DFT results

| Formula | Space group | System | Theory | Remark | Trap level E<sub>t</sub> − E<sub>v</sub> (2+/+) [eV] | Trap depth E<sub>c</sub> − E<sub>t</sub> (2+/+) [eV] |
|---|---|---|---|---|---|---|
| polar orthorhombic HfO<sub>2</sub> | No. 29 | O<sub>i</sub>, M<sub>tot</sub> = 0 μ_B at q = +2, M<sub>tot</sub> = 1 μ_B at q = +1, metastable state at q = +1 | hybrid DFT (HSE06) | one charge is never the lowest (negative U) | 2.06 | 4.03 |